First-principles data

amorphous ternary oxide containing gallium and zinc in a mole ratio of 2 to 1, Ga atom (with a share of the trapped electrons; neighbours O at 1.90, 1.98, 2.01 and 2.11 Å; nearest metal Ga at 2.61 Å; 1.56 Å from the defect) at an O vacancy (charge 0; the missing O was bonded to 3 Ga; nearest metals Ga at 1.4 Å, Ga at 1.6 Å, Ga at 2.3 Å, Ga at 3.4 Å and Zn at 3.4 Å); r2SCAN (remark: such values missed their lab check; a learned potential made the glass); C_Q (e²qQ/h) of ⁷¹Ga: -10.3 MHz; asymmetry ηQ of the quadrupole coupling tensor: 0.51
amorphous Al2O3 on β-Ga2O3(-201), O atom (bonded to 3 Al at 1.78 to 1.84 Å; 4.6 Å from the defect's centre; 3.6 Å into the amorphous Al2O3 from the interface) at an O vacancy (charge +2; 5.4 Å into the amorphous Al2O3 from the interface) in a stack; r2SCAN ΔSCF on HSE06 geometries (remark: atoms' shifts narrowly missed their lab check; one small model of the interface; the glass has partly ordered; includes a wider rearrangement of the stack; atoms move off their sites); ΔBE (O 1s, same atom, with defect minus without): 1.38 eV
Ti-doped Pbcn Hf0.5Zr0.5O2 (37.5 cat.% Ti), fully relaxed, single Ti12Hf10Zr10O64 SQS; r2SCAN+rVV10 (remark: not checked against measurements); short lattice constant of the pseudocubic cell: 4.810 angstrom; bpc (apc ≤ bpc ≤ cpc): 5.076 angstrom; largest of the three pseudocubic cell lengths: 5.617 angstrom
monoclinic hafnium(IV) oxide, hydrogen in an interstitial position complexed with strontium incorporated on the hafnium sublattice, total spin moment of 1 μB in the 0 charge state and 0 μB in the -1 charge state; HSE06 (remark: one charge is never the lowest (negative U); the host also self-traps holes; from an extrapolated curve; such barriers missed their lab check, and real ones can be far lower); classical hole capture barrier at charge -1 from the configuration coordinate diagram: 0.02 eV; non-radiative hole-capture barrier by Marcus theory, starting from charge state -1: 0.04 eV
(0001) surface of β-Si3N4 with NH2 and NH coverages of 6.0 and 6.0 nm⁻², N atom (in F4H2MoN; bonded to 2 H and Mo) of the adsorbed product of the step N-MoF5* + NH3 → N-MoF4(NH2)* + HF (earlier: MoF6 binds at N-H and loses F as HF), 0.67 nm⁻² coverage; r2SCAN ΔSCF on r2SCAN+rVV10 geometries (remark: not checked against measurements; the product may have lower forms; less sure, as electrons probably drifted into a level that the hole pulls down); N 1s chemical shift referenced to the nitrogen atom bonded to 3 H in the free NH3 molecule: -3.61 eV; N 1s final-state shift (screening part only) vs. N bonded to 3 H in NH3(g): -3.12 eV
Al(CH3CH(CH2)CH3)2(Cp)* → Al(CH3CH(CH2)CH3)(Cp)* + CH3CH(CH2)CH3* on the Al/Co-terminated CoAl(110) surface; RPBE//rev-vdW-DF2; ETS − EIS, with the adsorbed reactant as initial state: 0.37 eV; saddle-point energy with respect to the gaseous reactant: -0.02 eV
the aqueous cleavage of the B-N bond of B(OH)2-NHBH2 (a cluster model of boron nitride) by water, 3 further explicit waters, in pure water, associative path; LC-ωPBE-D3(BJ)/SMD//B3LYP-D4 (remark: this method missed its lab check; the change with temperature is unreliable; a lower path may exist); per-bond log10 TST rate (rate in s⁻¹) in water alone at T = 80 °C: -3.3; per-bond log10 TST rate (rate in s⁻¹) in water alone at T = 160 °C: -1.8
the gas-phase dissociative electron attachment e⁻ + SiMeF3 → SiMeF2⁻ + F; PBE0-D3(BJ)//ωB97X-D3(BJ) (remark: not checked against measurements); 0 K thermochemical limit for the reaction: 5.31 eV